First-principles data

| Formula | Symmetry | Theory | Surface energy per unit area [J m-2] |
|---|---|---|---|
| Ga3MnNi4(01-18) slab | R-3m, no. 166 | DFT (r2SCAN) | 1.42 |